CHCHCCHCH adsorbed on the Co/Si-terminated CoSi₂(110) surface; rev-vdW-DF2; shortest bond from adsorbate C to surface Si: 1.87 Å; shortest bond from adsorbate C to surface Co: 2.08 Å; longest C-H bond length within the adsorbate: 1.10 Å; longest C-C bond length within the adsorbate: 1.44 Å
CH₂CHNH₂* on Si-terminated NiSi₂(111); rev-vdW-DF2; shortest bond from adsorbate C to surface Si: 1.95 Å; shortest bond from adsorbate N to surface Si: 2.04 Å; longest C-H bond length within the adsorbate: 1.11 Å; C-C bond length within the adsorbate: 1.54 Å; C-N bond length within the adsorbate: 1.52 Å; N-H bond length within the adsorbate: 1.03 Å